Task: estimate the rVV10 result for CF<sub>2</sub>OS (P2<sub>1</sub>/c, no. 14) (-2.25% biaxial strain in the (010) plane, other dimensions held).
Answer: average electron effective mass 3.30 mₑ

Task: estimate the GLLB-SC result for B4 MgSe.
Answer: average electron effective mass 0.24 mₑ

Q: What does r²SCAN give for La<sub>3</sub>Y<sub>2</sub>LuO<sub>9</sub> (P3m1, no. 156) (-2.25% biaxial strain in the (10-10) plane, other dimensions held)?
A: The average electron effective mass is 1.99 mₑ.

Task: estimate the GGA-PBEsol result for ilmenite-type ZnGeO<sub>3</sub> (+0.75% shear strain between [0001] and [1-100]).
Answer: average electron effective mass 0.23 mₑ